## SnGeO<sub>4</sub> (No. 65), +2% biaxial strain in the (001) plane, other dimensions held
CHGNet 0.3.0 (machine-learned potential) results
lowest optical phonon frequency at Γ (imaginary shown as negative): 115.8 1/cm

## HfZrSi<sub>2</sub>Se<sub>8</sub> (No. 119)
GGA-PBEsol results
heat of formation: -0.7 eV per atom

## Mg3ZnO4 (R-3m), at 9 GPa
GGA-PBEsol results
cell volume per atom: 9 Å³ per atom

## Ag<sub>2</sub>Nb<sub>3</sub>S<sub>6</sub>Te (No. 38), +1.5% biaxial strain in the (001) plane
PET-OMAD-S (machine-learned potential) results
strain energy: 4.609 meV atom⁻¹
mean in-plane stress (negative in compression): 2.514 GPa

## Pb2ZrNbO6 (P4/mmm)
LAK results
D(E) averaged from about 0.2 eV below to about 0.2 eV above E<sub>F</sub>: 0.418 states/eV per atom

## InGaPSb (No. 25), +2.4% biaxial strain in the (100) plane, other dimensions held
r²SCAN results
strain energy: 13.24 meV atom⁻¹
mean in-plane stress (negative in compression): 3.155 GPa

## AlInO<sub>3</sub> (No. 161)
MACE-MPA-0 (machine-learned potential) results
remark: without LO-TO splitting
highest phonon wavenumber at q = 0 (without LO–TO splitting): 650 1/cm

## Ga4TeSeS2 (Fmm2), under uniaxial strain of -1.5% in the [001] direction, other dimensions fixed
GGA-PBEsol results
theoretical bandgap: 0.0 eV

## SrAg<sub>2</sub>As<sub>2</sub> (No. 139)
GGA-PBE results
cell volume per atom: 23 Å³ per atom

## GeGa<sub>2</sub>Se<sub>2</sub>Te<sub>2</sub> (No. 119)
SevenNet-0 (machine-learned potential) results
cell volume per atom: 26 Å³ per atom

## tiemannite (HgSe)
PBE+D3(BJ) results
longitudinal sound velocity v<sub>l</sub> (polycrystalline): 2.871 km/s
transverse sound velocity v<sub>t</sub> of the polycrystalline aggregate: 1.257 km/s
elastic-constant Debye temperature T<sub>D</sub>: 136.9 K
experimental value: Debye temperature = 151 K (zincblende, from elastic constants, low-temperature limit)

## AlB<sub>3</sub>As<sub>4</sub> (No. 25)
revPBE+D3(BJ) results
remark: doubtful: the gap is so narrow that the bands may be crossed or inverted
theoretical minimum direct energy gap: 0.287 eV

## tausonite (SrTiO<sub>3</sub>), -3% uniaxial strain along [111]
LDA results
strain energy: 10.29 meV atom⁻¹
axial stress under uniaxial loading (tensile positive): -9.368 GPa

## Al<sub>4</sub>Sb<sub>3</sub>P (No. 215), +2% uniaxial strain along [111]
HSE06@PBE results
theoretical bandgap: 1.3 eV

## In<sub>2</sub>TaNb<sub>3</sub>Ge<sub>4</sub>Sb<sub>2</sub> (No. 107)
GGA-PBEsol results
calculated density: 8.998 g/cm^3
nearest-neighbor distance averaged over all atoms: 2.736 angstrom
a: 5.185 angstrom
cell length c: 16.80 angstrom
mean bond length between the In site and its 17 nearest neighbours: 3.353 angstrom

## HfZrS<sub>2</sub>Se<sub>2</sub> (No. 6), +2.4% uniaxial strain along [010], other dimensions held
PBE+D3(BJ) results
theoretical bandgap: 0.5 eV